Simulation summary

At the r²SCAN ΔSCF on r²SCAN+rVV10 geometries level, a Si atom (in SiH3; bonded to 3 H, and to 2 Ni and Si of the surface) of reacted SiH3Cl (split into SiH3 (on Ni and Si) and Cl (on Si)) on clean (010) face of orthorhombic NiSi (Pnma, shortest axis b) (surface coverage 0.89 nm⁻²) (remark: not checked against measurements; the thin slab distorts; the surface is metastable, as it has a lower form; other products may be lower) shows a ΔBE(Si 2p3/2) vs. Si bonded to 3 H and Cl in SiH₃Cl(g) (adsorbate-free surface work function added) of -3.22 eV, an initial-state part of the Si 2p3/2 shift (relative to Si bonded to 3 H and Cl in gaseous SiH3Cl, after adding the adsorbate-free surface's work function) of 0.28 eV and a final-state (screening) part of the Si 2p3/2 shift (relative to Si bonded to 3 H and Cl in gaseous SiH3Cl, after adding the adsorbate-free surface's work function) of -3.50 eV.
According to HSE06 ΔSCF on r²SCAN+rVV10 geometries, a Si atom (in a molecule with no bond to the surface; bonded to N and 3 C; one of 2 alike) of intact adsorbed SiMe3(NHSiMe3) on am-InGaZnO₄ with a surface OH concentration of 6.9 per nm² (surface coverage 0.86 nm⁻²) (remark: not checked against measurements; one small patch, and a learned potential made the glass; the surface is metastable, as it has a lower form) has a core-level Si 2p3/2 binding-energy shift (relative to Si bonded to N and 3 C in gaseous SiMe3(NHSiMe3)) of -0.42 eV.
According to RPBE ΔSCF on r²SCAN+rVV10 geometries, a Si atom (bonded to 4 Cl, and to Ir of the surface) of intact adsorbed SiCl4 on bare Ir(111) (coverage 0.98 per nm²) (remark: not checked against measurements; at best metastable, as a reacted form is lower) has a XPS chemical shift of Si 2p3/2 vs. Si bonded to 4 Cl in SiCl₄(g) (adsorbate-free surface work function added) of -3.16 eV.
According to r²SCAN ΔSCF on r²SCAN+rVV10 geometries, a Si atom (in Cl3Si; bonded to 3 Cl, and to O of the surface) of reacted SiCl4 (split into Cl3Si (on O) and Cl (with no bond to the surface)) on AlN(10-10), with one OH on each top Al and one H on each top N (coverage 1.08 per nm²) (remark: not checked against measurements; the surface is metastable, as it has a lower form; other products may be lower) has a Si 2p3/2 binding energy shift relative to Si bonded to 4 Cl in gas-phase SiCl₄ of -2.40 eV, an initial-state contribution to the silicon 2p3/2 chemical shift from silicon with 4 bonded chlorine neighbours in SiCl₄ vapour of -1.55 eV and a core-hole screening part of the Si 2p3/2 CLS relative to Si coordinated to 4 Cl in an isolated SiCl₄ molecule of -0.85 eV.